Task: estimate the r2SCAN with semicore states result for an O atom (bonded to 2 In and 2 Zn at 1.97 to 2.41 Å) in amorphous mixed oxide of indium, gallium and zinc in the atomic proportions 5:1:6 (defect-free, quenched sample 4) (remark: such values missed their lab check; a learned potential made the glass).
Answer: nuclear quadrupole coupling constant C_Q of ¹⁷O 3.31 MHz

Q: What does HSE06 on r2SCAN geometries give for an O atom (bonded to 2 In, 1 Ga and 1 Zn; 3.58 Å from the defect) at an O vacancy holding one H (charge -1; as H on metal; the missing O was bonded to 3 In and 1 Zn; nearest metals Zn at 1.9 Å, In at 2.2 Å, In at 2.2 Å, In at 2.8 Å and Zn at 3.5 Å) in amorphous In-Ga-Zn oxide (In:Ga:Zn = 2:1:1) (remark: such values missed their lab check; a learned potential made the glass; it may ionize in a larger cell; metals trap two of the electrons, and in HSE06 such forms are almost never as stable as charge +1)?
A: The nuclear quadrupole coupling constant C_Q of ¹⁷O is 2.17 MHz.

Q: What does HSE06 on r2SCAN geometries give for an O atom (bonded to 2 In and 1 Zn; to 2 In and 2 Zn without the defect; 3.78 Å from the defect) at interstitial H (charge +1; as a hydroxyl; nearest metals Zn at 2.5 Å, Zn at 2.5 Å, Zn at 2.5 Å, In at 2.6 Å and In at 2.7 Å) in amorphous mixed oxide of indium, gallium and zinc in the atomic proportions 2:1:2 (remark: such values missed their lab check; a learned potential made the glass; the structure isn't a minimum in HSE06)?
A: The nuclear quadrupole coupling constant C_Q of ¹⁷O is 2.29 MHz.

Task: estimate the DFT (r2SCAN) result for an O atom (bonded to 2 In and 2 Ga; 3.10 Å from the defect) at an O vacancy (charge +2; the missing O was bonded to 3 In; nearest metals In at 2.3 Å, In at 2.6 Å, In at 2.7 Å, Ga at 2.8 Å and Ga at 3.1 Å) in amorphous InGaZnO4 (cooled at 3 K/ps) (remark: such values missed their lab check; a learned potential made the glass).
Answer: nuclear quadrupole coupling constant C_Q of ¹⁷O -2.01 MHz and EFG asymmetry parameter η 0.75

Q: What does HSE06 on r2SCAN geometries give for an O atom (bonded to 3 In and 1 Ga; 2.73 Å from the defect) at an O vacancy (charge 0; the missing O was bonded to 2 In and 2 Ga; nearest metals Ga at 1.8 Å, In at 1.9 Å, Ga at 2.2 Å, In at 2.7 Å and Ga at 3.3 Å) in amorphous In-Ga mixed oxide with a molar In-to-Ga ratio of 3:1 (remark: such values missed their lab check; a learned potential made the glass; it may ionize in a larger cell)?
A: The nuclear quadrupole coupling constant C_Q of ¹⁷O is -2.12 MHz.

Task: estimate the DFT (r2SCAN) result for an O atom (bonded to 1 In and 3 Zn; 2.70 Å from the defect) at interstitial H (charge -1; as a hydroxyl; nearest metals Zn at 2.2 Å, Zn at 2.4 Å, Zn at 2.4 Å, Zn at 2.4 Å and Zn at 2.4 Å) in amorphous In-Zn mixed oxide with a molar In-to-Zn ratio of 1:3 (remark: such values missed their lab check; a learned potential made the glass; it may ionize in a larger cell; metals trap two of the electrons, and in HSE06 such forms are almost never as stable as charge +1).
Answer: nuclear quadrupole coupling constant C_Q of ¹⁷O -0.90 MHz and EFG asymmetry parameter η 0.48

Q: What does DFT (r2SCAN) give for an O atom (bonded to 1 Ga and 2 Zn; 3.85 Å from the defect) at interstitial H (charge +1; as a hydroxyl; nearest metals Ga at 2.3 Å, Zn at 2.6 Å, Ga at 2.7 Å, Zn at 2.9 Å and Zn at 3.1 Å) in amorphous Ga-Zn mixed oxide with a molar Ga-to-Zn ratio of 1:5 (remark: such values missed their lab check; a learned potential made the glass)?
A: The nuclear quadrupole coupling constant C_Q of ¹⁷O is 5.50 MHz and the EFG asymmetry parameter η is 0.40.

Task: estimate the r2SCAN with semicore states result for an O atom (bonded to 2 In and 2 Zn at 1.98 to 2.16 Å) in amorphous In-Ga-Zn oxide (In:Ga:Zn = 2:1:3) (defect-free, quenched sample 1) (remark: such values missed their lab check; a learned potential made the glass).
Answer: nuclear quadrupole coupling constant C_Q of ¹⁷O 1.77 MHz

Q: What does DFT (r2SCAN) give for an O atom (bonded to 3 Ga; 2.42 Å from the defect) at an O vacancy holding one H (charge +1; as H on metal; the missing O was bonded to 3 Ga; nearest metals Ga at 1.8 Å, Ga at 2.0 Å, Ga at 2.9 Å, Ga at 3.0 Å and Ga at 3.4 Å) in amorphous Ga₂O₃ (remark: such values missed their lab check; a learned potential made the glass)?
A: The nuclear quadrupole coupling constant C_Q of ¹⁷O is 5.35 MHz and the EFG asymmetry parameter η is 0.65.

Q: What does DFT (r2SCAN) give for an O atom (of a hydroxyl; neighbours In at 2.16 Å (which has 5 O), In at 2.33 Å (5 O), In at 2.34 Å (6 O); H at 0.967 Å; 0.97 Å from the defect) at interstitial H (charge +1; as a hydroxyl; nearest metals In at 2.7 Å, In at 2.7 Å, In at 2.7 Å, In at 2.8 Å and In at 2.9 Å) in amorphous In₂O₃ (remark: such values missed their lab check; a learned potential made the glass)?
A: The nuclear quadrupole coupling constant C_Q of ¹⁷O is -6.33 MHz and the EFG asymmetry parameter η is 0.12.

Q: What does LAK on r2SCAN geometries give for an O atom (bonded to 3 In and 1 Zn; 2.88 Å from the defect) at an O vacancy holding one H (charge +1; as H on metal; the missing O was bonded to 1 In, 1 Ga and 2 Zn; nearest metals Zn at 1.8 Å, Zn at 2.1 Å, In at 2.5 Å, Ga at 2.9 Å and Zn at 3.4 Å) in amorphous In-Ga-Zn oxide (In:Ga:Zn = 4:2:3) (remark: such values missed their lab check; a learned potential made the glass; the sign means little, as η is near 1)?
A: The nuclear quadrupole coupling constant C_Q of ¹⁷O is -2.09 MHz.

Q: What does DFT (r2SCAN) give for an O atom (bonded to 1 In and 2 Ga; to 1 In, 1 Ga and 1 Zn without the defect; 1.62 Å from the defect) at an O vacancy (charge +2; the missing O was bonded to 1 In and 2 Ga; nearest metals In at 1.8 Å, Ga at 2.1 Å, Ga at 2.9 Å, Zn at 3.2 Å and Ga at 3.3 Å) in amorphous mixed oxide of indium, gallium and zinc in the atomic proportions 1:2:1 (remark: such values missed their lab check; a learned potential made the glass)?
A: The nuclear quadrupole coupling constant C_Q of ¹⁷O is 6.55 MHz and the EFG asymmetry parameter η is 0.40.